GaNaCs₂Cl₆ (R3̄m, #166)
functional: r2SCAN+D3(BJ)
theoretical bandgap energy: 3.9 eV

Al2AsN (Cm), (010) surface, 3.6 Å film
functional: LDA
theoretical bandgap energy: 2.4 eV

(101̄0)-oriented MoGe surface (P6/mmm, #191), 15.6 Å film
functional: LDA
theoretical bandgap energy: 0.0 eV

In₄TeSeS₂ (Cm, #8), two-dimensional structure, 1 layer
functional: r2SCAN+D4
theoretical bandgap energy: 1.8 eV